Calculated properties

| crystal | system | theory | remark | result |
|---|---|---|---|---|
| alpha-aluminum oxide | O<sub>i</sub>-C<sub>Al</sub>, charge -3, atom: O with 1 C at 1.25 Å and 2 Al at 1.93 to 2.02 Å, part of the defect | r2SCAN | - | O Bader charge q (ground state) -1.38 e; Δq<sub>Bader</sub>(O) relative to the pristine bulk 0.29 e |
| a single Ti adatom at a close-packed step of Mo(110) | - | PBEsol | the same calculation in r2SCAN+rVV10 missed its lab check on barriers | hop barrier on the terrace at the top of the step 0.325 eV; hop barrier for an adatom attached at the step's foot, moving along the step 0.469 eV; E<sub>a</sub> for step descent by hopping (initial state at the upper step edge) 1.301 eV; ΔE<sub>ES</sub> for the hopping mechanism, E<sub>TS</sub>(descent) − E<sub>TS</sub>(terrace) 1.298 eV; E<sub>a</sub> for step descent by exchange (initial state at the upper step edge) 0.776 eV; step-edge (Ehrlich–Schwoebel) barrier for interlayer exchange, descent saddle minus terrace saddle 0.772 eV |
| glassy InGaZnO<sub>4</sub> | O atom (bonded to 1 In and 2 Ga; 2.62 Å from the defect) at an O vacancy holding two H (charge 0; as two H on metals; the missing O was bonded to 2 In, 1 Ga and 1 Zn; nearest metals In at 2.1 Å, Zn at 2.2 Å, Ga at 2.3 Å, In at 2.6 Å and Zn at 3.0 Å) | r2SCAN | such values missed their lab check; a learned potential made the glass | electric quadrupole coupling constant C_Q of the O-17 nucleus 6.44 MHz; EFG tensor asymmetry 0.43 |
| amorphous SiO<sub>2</sub> with 4.1 OH/nm² | reaction O-H* + Ru(tmm)(CO)3 → O-Ru(CO)3(tmm·H)* (Ru(tmm)(CO)3 = tricarbonyl(trimethylenemethane)ruthenium) at a full inhibitor layer of 2,2,6,6-tetramethyl-3,5-heptanedione (enol) (bound by Hthd + OH* → C11H19O2* + H2O; 1.4 per nm²), lateral cell area: 1.45 nm² | r2SCAN+rVV10 | not checked against measurements; one patch of a glass that a learned potential made; the reference layer relaxed to a lower form; the slab has a lower form | reaction energy from the separated reactants to the adsorbed products 0.55 eV |